Computed values

We ran DFT-HSE06 on Bi substituting for Te (site 3 of 6) in MgCd2Te3 (space group P3m1) (1 in 18) (remark: doubtful) and found that its total spin moment ms of the cell is 0.000 μ_B and its largest on-site spin moment is 0.000 μ_B. When a substitutional nickel impurity at the indium site (Ni_In) (site 2 of 2) in rhombohedral InSe (substituted fraction x = 1/14) is calculated with GAM, the computed energy of the lowest unoccupied state relative to the highest occupied state is 0.000 eV. When a (010)-oriented K2PdF3Br surface (space group No. 38) (thickness t = 14.8 Å) is calculated with HISS+SOC, the computed minimum direct band gap is 3.201 eV. When a substitutional gallium impurity at the indium site (Ga_In) (site 1 of 3) in CoIn6 (space group No. 123) (substituted fraction x = 1/24) is calculated with DFT-r2SCAN, the cell length a is 4.454 Å, the cell length c is 8.054 Å, the mean distance between the dopant and its 12 nearest neighbours is 3.250 Å and the lattice volume change on a per-atom basis is -1.195 %. We ran DFT-PBEsol on a substitutional germanium impurity at the indium site (Ge_In) (site 2 of 2) in In3AlAs2Sb2 (space group No. 38) (substituted fraction x = 1/12) (remark: doubtful) and found that its ΔE_sub is 0.75 eV. We ran DFT-PBEsol on a (001)-oriented Sr2Pb surface (space group No. 62) (thickness t = 5.0 Å) and found that its surface energy γ is 0.50 J m-2. When Fe substituting for Co in YCo3Cu2 (space group P6/mmm) (1 in 18) is calculated with DFT-r2SCAN, the cell length a is 4.859 Å, the cell length c is 4.129 Å, the mean distance between the dopant and its 8 nearest neighbours is 2.462 Å and the lattice volume change on a per-atom basis is 0.142 %. When an ultrathin sheet of Zr4S7Se (space group No. 8) (layer count 1) is calculated with HSE06+D3, the computed Eg is 1.82 eV. We ran PET-OMat-S (machine-learned potential) on a substitutional platinum impurity at the rhodium site (Pt_Rh) in Zr6RhSn (space group No. 200) (substituted fraction x = 1/4) and found that its ΔE_sub is -1.08 eV. We ran r2SCAN+SOC on a neutral Ca vacancy in SrCaGa4 (space group F-43m) (48-atom cell) (remark: doubtful) and found that its DOS near EF (about ±0.4 eV) is 0.497 states/eV per atom. When HfZrNb2N4 (space group P3m1) is calculated with DFT-PBEsol, the ΔHf is -1.57 eV per atom. We ran DFT-PBEsol on a substitutional chlorine impurity at the carbon site (Cl_C) (site 4 of 7) in Hf3Ta3NbC7 (space group No. 1) (substituted fraction x = 1/14) and found that its DOS near EF (about ±0.4 eV) is 0.293 states/eV per atom. We ran r2SCAN+rVV10 on a substitutional hafnium impurity at the copper site (Hf_Cu) in delafossite YCuO2 (space group No. 166) (substituted fraction x = 1/7) and found that its ΔE_sub is -0.58 eV. We ran r2SCAN+rVV10 on a neutral Rb vacancy in Rb2TaSCl5 (space group I4mm) (36-atom cell, from the pure elements) and found that its formation energy is 5.49 eV. We ran BLYP on a (110)-oriented La3Pt4Ge2 surface (space group No. 12) (thickness t = 8.0 Å) and found that its DOS near EF (about ±0.2 eV) is 0.688 states/eV per atom. When Y2NiSi3 (space group No. 191) is calculated with DFT-r2SCAN, the cell length a is 7.912 Å and the cell length c is 4.083 Å. When Zr substituting for Sr in SrCa7 (space group Fm-3m) (1 in 4) is calculated with DFT-r2SCAN, the DOS near EF (about ±0.4 eV) is 1.181 states/eV per atom. We ran DFT-PBEsol on a substitutional bromine impurity at the sulfur site (Br_S) (next to 2 Cr and 1 Sb) in CrSbS3 (space group No. 62) (substituted fraction x = 1/24) (remark: doubtful: the moment doesn't fit the electron count, so bands are partly filled on this k-mesh) and found that its total spin moment ms of the cell is 23.44 μ_B and its largest on-site spin moment is 2.697 μ_B. When the neutral strontium vacancy (V_Sr) in BaSrAg2Zn2 (space group No. 164) (24-site supercell) is calculated with DFT-HSE06, the DOS near EF (about ±0.4 eV) is 0.555 states/eV per atom. We ran r2SCAN+SOC on a (100)-oriented LaAg3Al surface (space group No. 107) (thickness t = 6.4 Å) (remark: doubtful) and found that its DOS near EF (about ±0.2 eV) is 0.702 states/eV per atom. We ran DFT (LDA) on SrCaAuAsO6 (space group No. 8) (remark: doubtful: it includes the strain energy of another functional's geometry) and found that its alloy formation enthalpy from the C2/m parent compounds Sr2AuAsO6 and Ca2AuAsO6 is 9.361 meV atom⁻¹. When As substituting for N in Ti4N (space group Cmmm) (1 in 6) is calculated with DFT-r2SCAN, the ΔE_sub is 4.46 eV. When the (10-10) surface of BaPdAg2In4 (space group R-3m) (5.4 Å film) is calculated with DFT-HSE06 (remark: doubtful), the work function is 3.56 eV. We ran r2SCAN+SOC on Zn substituting for Ga (site 1 of 3) in Sr2Au3Ga4Sb (space group C222) (1 in 12) (remark: doubtful: it includes the strain energy of another functional's geometry) and found that its ΔE_sub is 0.26 eV. When a film with its surfaces parallel to the (010) planes of BeZnSe2 (approx. thickness: 8 Å, orientation: {110} (parent cubic basis)) is calculated with HSE12s, the computed minimum direct band gap is 3.604 eV. We ran DFT-r2SCAN on a neutral W-on-Mo antisite (site 2 of 5) in WMo11 (space group Immm) (24-atom cell, Mo-rich) and found that its formation energy is 0.03 eV. When a substitutional sulfur impurity at the oxygen site (S_O) (next to 1 Bi and 2 Ga) in GaBiO4 (space group No. 65) (substituted fraction x = 1/16) is calculated with MS-B86bl (remark: doubtful: it includes the strain energy of another functional's geometry), the ΔE_sub is 2.74 eV. We ran DFT-r2SCAN on Ba2HgPSb (space group No. 11) (remark: doubtful) and found that its effective mass of electrons is 0.50 m₀. We ran DFT-PBEsol on a (10-10)-oriented Ga6P5As surface (space group No. 157) (thickness t = 11.6 Å) and found that its E_vac − E_CBM is 3.98 eV. We ran DFT-r2SCAN on a (101)-oriented Au4Cu surface (space group No. 139) (thickness t = 5.7 Å) and found that its mean nearest-neighbor separation is 2.612 Å, its vertical distance between the film's topmost and bottommost nuclei is 3.801 Å and its shortest interatomic distance is 2.512 Å. When Mn4PSbAs2 (space group No. 8) is calculated with DFT-PBEsol, the atomic volume is 13.9 Å3/atom. We ran MACE-MPA-0 (machine-learned potential) on AlSiO3 (space group P-31m) and found that its ΔHf is -2.69 eV per atom.